Relaxed structures from a DFT study of interstitial As in Zn2SnO4 (P4122)

They can include metastable forms and reference structures, such as a clean host or a free molecule. Learned potentials proposed many of the starting structures, and made any amorphous part.

A periodic cell (AsO64Sn16Zn32, charge +1), relaxed in r2SCAN with forces of up to 0.14 eV/Å left:
113
Lattice="6.133 6.133 -8.6148 6.133 -6.133 -8.6148 -6.133 6.133 -8.6148" pbc="T T T"
Zn 4.866 6.138 -23.701
Zn 6.308 4.52 -21.59
Sn 3.096 4.596 -21.563
O 4.799 5.816 -21.646
O 7.817 3.151 -21.436
Zn 3.493 8.208 -21.017
As 4.799 6.726 -19.958
O 2.934 4.523 -19.494
Sn 7.659 3 -19.356
O 6.318 4.485 -19.42
O 6.244 1.531 -19.302
O 9.117 1.53 -19.255
O 2.932 1.586 -19.299
O 2.657 7.749 -19.126
Zn 4.629 4.641 -18.318
O 1.582 0.095 -17.27
O 1.589 2.942 -17.309
O 7.76 2.902 -17.274
O 4.573 0.068 -17.193
O 7.735 0.053 -17.242
Zn 0.029 1.414 -17.212
Zn 6.145 1.371 -17.235
Sn 9.235 1.422 -17.174
Sn 3.089 1.464 -17.232
O 4.571 2.966 -17.155
O 1.548 6.194 -17.231
O 1.522 9.131 -17.224
O 10.742 0.068 -17.139
O 4.548 6.229 -17.069
Sn 3.007 7.599 -17.126
Zn 1.592 4.573 -16.151
Zn 7.695 4.567 -16.145
O 3.224 1.594 -15.16
O 6.055 1.573 -15.159
Zn 4.746 0.005 -15.096
O -0.042 1.616 -15.102
O 9.403 1.608 -15.085
Sn 4.701 3.093 -15.087
Sn -1.389 3.156 -15.112
Zn -1.355 6.168 -15.081
O -0.04 7.708 -15.139
O 3.213 7.762 -15.099
Sn -1.408 9.202 -15.104
O 3.261 -1.553 -14.986
O 9.37 -1.574 -15.001
O 6.112 -1.545 -15.024
O -0.021 4.635 -15.049
O 3.215 4.568 -14.982
O 6.101 4.567 -14.979
Zn 4.754 6.151 -15.037
O -0.016 10.678 -15.041
Zn 7.636 1.492 -14.099
Zn 1.583 1.529 -13.979
Zn 1.559 7.666 -13.991
O -1.529 3.49 -13.091
O 4.623 -2.92 -13.007
O 4.634 -0.041 -12.981
O 4.588 3.237 -13.008
O 4.534 6.106 -12.976
O -1.562 6.191 -12.981
O -1.555 9.268 -13.03
Sn 3.157 -1.441 -12.913
Zn 6.192 -1.351 -12.934
O 1.634 -0.108 -12.867
O 7.829 -0.044 -12.873
Sn 3.061 4.702 -12.924
Zn 0 4.838 -12.915
Zn 6.083 4.822 -12.918
O 7.7 -2.934 -12.845
O 7.912 3.096 -12.784
O 1.606 3.192 -12.842
O 1.568 6.075 -12.838
Zn 4.564 1.584 -11.868
Zn -1.519 7.725 -11.782
O -3.238 4.591 -10.867
O 6.142 4.651 -10.852
Sn 7.571 -3.051 -10.759
O 3.024 -1.624 -10.846
O 6.222 -1.528 -10.833
O 0.221 1.413 -10.776
Sn 1.458 3.058 -10.794
O 0.063 4.526 -10.808
O 2.929 4.554 -10.847
O 6.198 -4.539 -10.7
Zn 1.588 -0.12 -10.727
Zn 7.474 0.036 -10.735
O 2.944 1.574 -10.686
O 6.119 1.623 -10.695
Sn 7.456 3.157 -10.662
Zn 1.4 6.092 -10.721
Zn 4.634 -1.539 -9.675
Zn -1.575 4.574 -9.702
Zn 4.541 4.605 -9.668
O 1.579 0.049 -8.658
O 1.54 2.897 -8.725
O 4.566 0.071 -8.56
Sn 3.069 1.439 -8.616
Zn 6.125 1.367 -8.613
O 4.579 -3.195 -8.532
Zn 0.025 1.342 -8.541
O -1.58 2.917 -8.541
O 4.535 2.948 -8.544
Zn 1.581 4.546 -7.549
Zn -4.522 4.634 -7.51
O 3.204 1.604 -6.559
O -0.045 1.577 -6.499
Sn -1.394 3.089 -6.466
O 3.197 -1.506 -6.405
Zn 1.569 1.593 -5.404
Sn 3.052 -1.262 -4.34
O 1.497 -0.014 -4.253
Zn -1.538 1.575 -3.226
Zn 1.39 0.047 -2.127

A periodic cell (AsO64Sn16Zn32, charge +1), relaxed in r2SCAN with forces of up to 0.10 eV/Å left:
113
Lattice="6.133 6.133 -8.6148 6.133 -6.133 -8.6148 -6.133 6.133 -8.6148" pbc="T T T"
Zn 4.865 6.135 -23.705
Zn 6.309 4.523 -21.59
Sn 3.092 4.601 -21.559
O 4.8 5.826 -21.642
O 7.819 3.15 -21.443
Zn 3.501 8.232 -20.949
As 4.814 6.72 -19.962
O 2.935 4.524 -19.494
Sn 7.661 2.994 -19.363
O 6.322 4.479 -19.424
O 6.245 1.527 -19.306
O 9.122 1.53 -19.258
O 2.934 1.587 -19.297
O 2.637 7.759 -19.128
Zn 4.63 4.632 -18.321
O 1.584 0.095 -17.268
O 1.592 2.942 -17.306
O 7.759 2.899 -17.28
O 7.737 0.049 -17.247
O 4.577 0.069 -17.193
Zn 0.03 1.418 -17.212
Zn 6.15 1.374 -17.236
Sn 9.236 1.421 -17.178
Sn 3.093 1.463 -17.23
O 4.576 2.966 -17.156
O 1.548 6.193 -17.233
O 1.517 9.131 -17.219
O 10.743 0.068 -17.142
O 4.546 6.229 -17.076
Sn 3.007 7.599 -17.132
Zn 1.588 4.574 -16.147
Zn 7.695 4.56 -16.148
O 3.231 1.593 -15.16
O 6.067 1.576 -15.156
Zn 4.76 0.006 -15.097
O -0.041 1.612 -15.101
O 9.401 1.604 -15.091
Sn -1.394 3.149 -15.108
Sn 4.706 3.091 -15.086
Zn -1.359 6.165 -15.083
O -0.043 7.704 -15.137
O 3.213 7.759 -15.103
Sn -1.409 9.199 -15.1
O 3.265 -1.552 -14.99
O 9.373 -1.57 -14.998
O 6.116 -1.549 -15.027
O -0.026 4.63 -15.046
O 3.215 4.566 -14.983
O 6.1 4.569 -14.982
Zn 4.744 6.149 -15.042
O -0.016 10.677 -15.037
Zn 7.648 1.509 -14.089
Zn 1.585 1.53 -13.983
Zn 1.559 7.663 -13.993
O -1.535 3.49 -13.085
O 4.627 -2.919 -13.011
O 4.634 -0.042 -12.984
O 4.589 3.238 -13.008
O 4.531 6.107 -12.978
O -1.566 6.192 -12.984
O -1.556 9.274 -13.027
Sn 3.158 -1.442 -12.919
Zn 6.193 -1.351 -12.935
O 1.636 -0.108 -12.875
O 7.826 -0.039 -12.872
Sn 3.061 4.702 -12.925
Zn -0.002 4.839 -12.916
Zn 6.082 4.827 -12.92
O 7.698 -2.93 -12.845
O 7.907 3.101 -12.776
O 1.607 3.19 -12.845
O 1.568 6.073 -12.84
Zn 4.56 1.582 -11.873
Zn -1.519 7.726 -11.782
O 3.026 -1.625 -10.851
O -3.241 4.589 -10.867
O 6.134 4.663 -10.851
Sn 7.573 -3.047 -10.756
O 6.221 -1.527 -10.831
O 0.228 1.398 -10.785
Sn 1.458 3.056 -10.797
O 0.06 4.521 -10.811
O 2.926 4.554 -10.849
O 6.2 -4.535 -10.699
Zn 1.595 -0.124 -10.729
Zn 7.462 0.043 -10.743
O 2.944 1.573 -10.687
O 6.107 1.627 -10.69
Sn 7.437 3.167 -10.654
Zn 1.397 6.087 -10.721
Zn 4.632 -1.541 -9.673
Zn -1.575 4.575 -9.701
Zn 4.535 4.605 -9.667
O 1.584 0.044 -8.659
O 1.535 2.892 -8.727
O 4.566 0.07 -8.558
Sn 3.071 1.439 -8.616
Zn 6.124 1.364 -8.609
O 4.581 -3.196 -8.531
Zn 0.029 1.331 -8.536
O -1.581 2.917 -8.545
O 4.532 2.949 -8.54
Zn 1.585 4.545 -7.551
Zn -4.522 4.634 -7.505
O 3.201 1.605 -6.559
O -0.047 1.573 -6.5
Sn -1.394 3.088 -6.471
O 3.194 -1.51 -6.405
Zn 1.567 1.597 -5.404
Sn 3.046 -1.259 -4.343
O 1.496 -0.009 -4.251
Zn -1.532 1.577 -3.228
Zn 1.392 0.052 -2.125

A periodic cell (AsO64Sn16Zn32, charge +4, atomic moments summing to 0.9 μB), relaxed in r2SCAN with forces of up to 0.25 eV/Å left:
113
Lattice="6.133 6.133 -8.6148 6.133 -6.133 -8.6148 -6.133 6.133 -8.6148" pbc="T T T"
Zn 4.765 6.079 -23.717
O 6.102 4.568 -23.572
O 4.617 3.205 -21.55
Sn 3.085 4.632 -21.499
Zn 6.169 4.615 -21.548
O 4.575 6.086 -21.523
O 7.739 3.233 -21.401
Zn 3.309 7.602 -21.004
Sn 7.637 3.016 -19.351
O 2.948 4.559 -19.437
O 2.93 1.577 -19.302
O 6.219 1.589 -19.318
O 9.115 1.569 -19.274
O 6.347 4.714 -19.346
O 2.815 7.695 -19.173
Zn 4.533 4.629 -18.237
O 7.734 0.038 -17.275
Zn 6.136 1.342 -17.251
Sn 3.098 1.426 -17.252
O 1.569 2.898 -17.27
O 7.771 2.93 -17.298
O 4.582 0.041 -17.197
O 1.566 0.079 -17.232
Sn 9.233 1.407 -17.211
O 4.571 2.953 -17.165
O 1.585 6.177 -17.18
O 1.575 9.064 -17.205
O 10.756 0.063 -17.127
O 4.615 6.226 -17.128
Zn 0.029 7.484 -17.13
Sn 3.074 7.57 -17.142
Zn 1.568 4.546 -16.103
Zn 7.724 4.512 -16.091
O 3.301 1.557 -15.188
O 6.056 1.562 -15.199
Zn 4.766 -0.021 -15.101
O 9.37 1.562 -15.138
Sn -1.422 3.079 -15.071
Sn 4.732 3.097 -15.095
O 3.249 7.725 -15.09
O 6.114 -1.542 -14.959
O 3.209 4.526 -14.955
O 6.12 4.57 -14.986
Zn -1.356 6.121 -14.987
Zn 4.783 6.143 -15.025
O -0.044 7.679 -15.044
Sn -1.395 9.183 -15.027
O 3.23 -1.557 -14.95
O 9.381 -1.591 -14.941
O -0.035 4.536 -14.93
O -0.062 1.546 -14.751
Zn 1.799 1.64 -14.074
Zn 7.603 1.56 -14.142
Zn 1.603 7.67 -13.966
O 4.587 -2.914 -12.965
O 4.585 -0.043 -12.951
O -1.617 3.047 -12.963
O 4.587 3.192 -13.005
O 4.585 6.075 -12.964
Sn 3.129 -1.447 -12.902
Zn 6.172 -1.338 -12.881
Sn -3.064 4.668 -12.859
Sn 3.11 4.695 -12.895
Zn 0.05 4.795 -12.877
Zn 6.129 4.77 -12.886
O -1.549 6.012 -12.907
O 7.707 -2.908 -12.808
O 7.855 0.043 -12.833
O 7.839 3.049 -12.751
O 1.592 3.144 -12.754
O 1.609 6.066 -12.809
O 1.56 -0.025 -12.732
Zn -0.298 1.5 -12.657
Zn 4.654 1.57 -11.835
Zn -1.553 7.647 -11.806
O 2.97 -1.564 -10.799
O 6.216 -1.548 -10.803
O 0.279 1.401 -10.76
O -3.22 4.534 -10.802
O 0.09 4.507 -10.799
O 2.996 4.553 -10.816
O 6.189 4.587 -10.816
O 6.221 -4.567 -10.724
Sn 7.579 -3.062 -10.734
As 1.491 -0.027 -10.674
Sn 1.542 3.12 -10.666
Zn 1.4 6.127 -10.74
Zn 7.483 -0.009 -10.629
O 2.971 1.542 -10.614
O 6.164 1.565 -10.615
Sn 7.512 3.086 -10.641
Zn -1.559 4.54 -9.679
Zn 4.662 -1.56 -9.612
Zn 4.622 4.578 -9.639
Zn 6.152 -4.766 -8.68
O 1.572 0.039 -8.737
O 1.589 2.886 -8.633
O 4.638 -3.249 -8.495
O 4.567 0.032 -8.472
Zn -0.004 1.44 -8.504
Sn 3.129 1.452 -8.522
O -1.533 2.913 -8.493
O 4.578 2.935 -8.472
Zn -4.551 4.595 -7.498
Zn 1.586 4.586 -7.478
O -0.022 1.569 -6.465
O 3.223 1.561 -6.472
Sn -1.39 3.077 -6.415
O 3.219 -1.603 -6.318
Zn 1.564 1.541 -5.31
O 1.576 -0.102 -4.225
Zn -1.517 1.553 -3.231
Zn 1.409 0.004 -2.137
